First-principles data

formula, symmetry, system, functional, remark, result
InP, F-43m, "ordered alloy with Ge on 1 of 8 In sites, neutral In7GeP8 cell of symmetry F-43m, in shear on (111) along [11-2], other stresses relaxed", r2SCAN, on a coarse k-mesh that may miss the band edges, E_LUMO − E_HOMO at the r²SCAN σ_max (0 in case of carrier doping by the impurity) 0.00 eV
Ge1 Te1, "R3m, rhombohedral", "polar rhombohedral structure, in compression along [2-1-10], other stresses relaxed", HSE06 on r2SCAN geometries, past the first instability in r2SCAN; on a coarse k-mesh that may miss the band edges, Eg at σ_max(r2SCAN) 0.00 eV
Al1 N1, "P63mc, hexagonal", "ordered Y-for-Al substitution (1 per 4 Al sites), B4 (wurtzite) lattice, electrically neutral P3m1 cell of Al3YN4, layered ordering with all-Y (0001) planes, [-12-10] shear deformation on (10-10), all other stresses held at zero", HSE06 on r2SCAN geometries, "the cell distorts with no load, and only one orientation of that was followed; a plane has slipped, so the cell is no longer wurtzite; on a coarse k-mesh that may miss the band edges", E_LUMO − E_HOMO at the r²SCAN σ_max (0 in case of carrier doping by the impurity) 2.88 eV
In1 N1, "P63mc, hexagonal", "wurtzite, (0001)[2-1-10] shear, all other stress components relaxed", HSE06 on r2SCAN geometries, on a coarse k-mesh that may miss the band edges, Eg at σ_max(r2SCAN) 0.10 eV
Mo1 S2, "P63/mmc, hexagonal", "2H, uniaxial tensile stress along [10-10]", HSE06 on r2SCAN+rVV10 geometries, on a coarse k-mesh that may miss the band edges, Eg at the r2SCAN+rVV10 peak stress 0.80 eV